First-principles data

Crystal & Symmetry & System & Method & Remark & Dopant acceptor level above the valence-band top [eV] & Defect's deepest level, from the nearer band edge [eV] \\
\hline
La2Zr2O5S2 & I4/mmm & N on O's site & r2SCAN, against HSE06's band edges & - & 0.58 & 0.58 \\
orthorhombic F2 S1 Si1 & #38 & boron dopant on a silicon site & r2SCAN+rVV10, against HSE06's band edges & - & 2.80 & 2.52 \\
rhombohedral Hg1 Mg1 O2 & #166 & lithium dopant on a magnesium site & r2SCAN, against HSE06's band edges & - & 0.80 & 0.80 \\
chalcopyrite copper aluminum disulfide & - & phosphorus dopant on a sulfur site & r2SCAN, against HSE06's band edges & - & 1.23 & 1.23 \\
tetragonal Be2 Cd3 S6 Zn1 & #122 & sodium dopant on a cadmium site & r2SCAN+rVV10, against HSE06's band edges & - & 0.48 & 0.48 \\
LiCuAl2S4 & P-4m2 & P on S's site & r2SCAN, against HSE06's band edges & - & 1.22 & 1.22 \\
MgB2C2 & P-3m1 & Be on B's site & r2SCAN, against HSE06's band edges & - & 0.04 & 0.04 \\
Rb5Li4CuMg2Zn3TeS9 & Imm2 & P on S's site & r2SCAN+rVV10, against HSE06's band edges & - & 0.39 & 0.39 \\
Mg2SnSiN4 & Pc & Li on Mg's site & r2SCAN, against HSE06's band edges & - & 0.98 & 0.98 \\
triclinic Al3 Ga1 Te6 & #1 & beryllium dopant on an aluminum site & r2SCAN, against HSE06's band edges & - & 0.40 & 0.40 \\
monoclinic Br2 Cd1 Cl3 Tl3 & #12 & sulfur dopant on a chlorine site & r2SCAN+rVV10, against HSE06's band edges & - & 0.38 & 0.38 \\
tetragonal Be1 Mg1 Te2 & #122 & lithium dopant on a beryllium site & r2SCAN, against HSE06's band edges & - & 0.45 & 0.45 \\
orthorhombic Al5 As3 S3 & #24 & germanium dopant on an arsenic site & r2SCAN+rVV10, against HSE06's band edges & - & 0.82 & 0.82 \\
monoclinic Al1 Bi1 O5 Si1 & #14 & beryllium dopant on an aluminum site & r2SCAN, against HSE06's band edges & - & 0.98 & 0.98 \\
MgBe3Te4 & Pmn21 & Sb on Te's site & r2SCAN, against HSE06's band edges & - & 0.88 & 0.88 \\
wurtzite magnesium telluride & - & lithium dopant on a magnesium site & r2SCAN+rVV10, against HSE06's band edges & - & 0.75 & 0.75 \\
Li3Ag2AuGa6O12 & C2/m & Zn on Ga's site & a hydrogen-like model (on r2SCAN's band mass) & a hydrogen-like estimate & 0.06 & 0.06 \\
3R-silver gallium oxide & - & zinc dopant on a gallium site & a hydrogen-like model (on r2SCAN's band mass) & a hydrogen-like estimate & 0.09 & 0.09 \\
CsMgAlTe3 & C2/c & Li on Mg's site & r2SCAN+rVV10, against HSE06's band edges & - & 0.78 & 0.78 \\
tetragonal La4 O4 Se1 Te1 & #123 & arsenic dopant on a selenium site & r2SCAN, against HSE06's band edges & - & 0.75 & 0.75 \\
tetragonal O5 S1 Se1 Sm2 Zr2 & #107 & nitrogen dopant on an oxygen site & r2SCAN, against HSE06's band edges & 4f levels left out & 0.23 & 0.23 \\
rhombohedral Na1 S2 Sc1 & #166 & phosphorus dopant on a sulfur site & r2SCAN+rVV10, against HSE06's band edges & - & 0.98 & 0.98 \\